Calculated properties

CCSD(T)//ωB97X-D3(BJ) run on gas-phase ion-pair formation e⁻ + SiCl(NMe2)2 → Si(NMe2)2⁺ + Cl⁻ + e⁻ (remark: not checked against measurements) finished: thermochemical onset at 0 K = 6.83 eV
harmonic transition-state theory on rev-vdW-DF2 run on SiH₄* → SiH₃* + H* on F-precovered, Si-terminated tetragonal MoSi₂(112) (16.9 F/nm²), 1.24 nm² cell (remark: this method missed its lab check on clean surfaces' barriers; the surface itself rearranges; the layer rearranges into a higher form than its reference, and a lower one may exist; the layer has a lower arrangement that the search missed; may include a further rebuilding of the surface) finished: log₁₀(k_−1/s⁻¹), reverse step, per site with θ = 1 for each reacting adsorbate, T = 300 °C = 4.1
RPBE run on diffusion of the pair of substitutional Cu and a vacancy on Al sites along the Σ3 (112)[1-10] symmetric tilt grain boundary in CsCl-type RhAl (remark: not checked against measurements) finished: energy of the defect at the boundary minus that of the same defect in bulk RhAl = 0.26 eV
BEEF-vdW on rescaled rev-vdW-DF2 geometries run on one zirconium atom incorporated on the titanium sublattice of TiSi at 0.4 Å below the Si/Ti-terminated (210) face, axes b < c < a (remark: the same calculation in rev-vdW-DF2 missed its lab check on pure metals) finished: substitution energy of Zr for Ti relative to bulk Zr and bulk Ti = -0.11 eV, impurity segregation energy, E(this site) − E(same site type 5.1 Å deep) = -0.08 eV
ωB97X-D3(BJ) run on the reactant complex of the gas-phase insertion WH2Cp2 + GeH2 → WH(GeH3)Cp2, singlet finished: entropy change from the isolated reactants at 298 K and 1 bar = -152.4 J/(mol K), overall charge on the first reactant's atoms by Hirshfeld (stockholder) partitioning = 0.33 e
optB88-vdW//rev-vdW-DF2 run on reaction Co(tmeda)Cl2(g) + CH3OH(g) → Co(s) + CH3N(CH3)CHCHN(CH3)CH3(g) + HCHO(g) + H2(g) + 2 HCl(g), tmeda: tetramethylethylenediamine (remark: this method missed its lab check, putting depositions too far uphill) finished: reaction energy without zero-point or thermal corrections = 3.04 eV, thermodynamic driving force as ΔG of reaction at 200 °C, each gas at 1 bar = 0.50 eV, thermodynamic driving force as ΔG of reaction at 300 °C, each gas at 1 bar = 0.09 eV, thermodynamic driving force as ΔG of reaction at 400 °C, each gas at 1 bar = -0.32 eV
rev-vdW-DF2 run on pristine rutile SnO₂(110) surface, band of the symmetric Mo-O stretch of O bonded to Mo and two Sn (one mode per cell) at the reacting site after the step MoO2Cl2 → MoO2Cl* + Cl*, 1.3 nm² cell (remark: such values missed their lab check in r2SCAN+rVV10; the product may have lower forms) finished: harmonic frequency = 599 cm-1
transition-state theory on r2SCAN+rVV10 run on amorphous phase of TeO₂, reaction Te-O + NH3 → Te-NH2 + H-O of one molecule with one Te-O bond, at one 1.99 Å bond picked as typical, with the attacked Te bonded to 4 O, and the leaving O to 2 Te at an angle of 123° to the bond (remark: not checked against measurements; a learned potential made the glass; other bonds change too; may be several orders of magnitude too high; the attacked bond doesn't fully break; no tunnelling or back reaction) finished: log10 of the rate in s⁻¹, normalized per bond, at the equilibrium gas loading for 1 bar and 25 °C = -23.2